With r2SCAN meta-GGA, we obtain for RbKTe5 (Cm) (remark: without LO-TO splitting) a highest-frequency Γ mode without LO–TO splitting of 166 cm^-1.

Calculations on TaNi2Si2 (I4/mmm) with HISS (remark: without LO-TO splitting) yield a highest-frequency Γ mode without LO–TO splitting of 576 cm^-1.

With GGA-PBEsol, we obtain for AcAlF6 (R-3m) (at 8 GPa) (remark: without LO-TO splitting) a highest-frequency Γ mode without LO–TO splitting of 640 cm^-1.

Calculations on CdAlPS (R3m) with GGA-PBEsol (remark: without LO-TO splitting) yield a highest-frequency Γ mode without LO–TO splitting of 420 cm^-1.

With PET-OMat-S (machine-learned potential), we obtain for NbCu4 (I4/m) (remark: without LO-TO splitting) a highest-frequency Γ mode without LO–TO splitting of 237 cm^-1.

Calculations on TaZr2Si3C6 (P3m1) with PET-MAD-S 1.6 (machine-learned potential) (remark: without LO-TO splitting) yield a highest-frequency Γ mode without LO–TO splitting of 816 cm^-1.

Calculations on ordered Na0.5Li0.5O (P-6m2) with BEEF-vdW (remark: without LO-TO splitting) yield a highest-frequency Γ mode without LO–TO splitting of 667 cm^-1.

With DFT-LDA, we obtain for Ag2TeI6 (R-3) (remark: without LO-TO splitting) a highest-frequency Γ mode without LO–TO splitting of 152 cm^-1.